[rev-vdW-DF2//r²SCAN+rVV10] amorphous SiO2 dried to 1.4 free OH per nm², with strained Si atoms exposed, reaction Ru(tmm)(CO)3 → Ru(tmm)(CO)2* + CO (Ru(tmm)(CO)3 = tricarbonyl(trimethylenemethane)ruthenium) at a full inhibitor layer of (dimethylamino)trimethylsilane (bound by SiMe3(NMe2) → SiC3H9* + C2H6N*; 0.7 per nm²), surface cell area 1.45 nm² (remark: not checked against measurements; one patch of a glass that a learned potential made; the slab has a lower form): transition-state energy (relative to the separated reactants) = 0.98 eV, activation barrier (from the adsorbed state) = 1.56 eV, shift of the transition-state energy by the inhibitor (inhibited less uninhibited surface, each at its best site) = -0.31 eV, reaction energy (from the separated reactants to the adsorbed products) = 0.77 eV, reaction energy (from the separated reactants to the separated products) = 0.94 eV